Computed values

optB86b-vdW gives an antiparallel bilayer of Bi2Se3 in AbCaB CbAcB stacking (anion positions in capital letters, lowest atomic plane first) (remark: not checked against measurements) a VBM relative to the vacuum level above of -5.756 eV and an E_CBM − E_vac (top side) of -5.177 eV.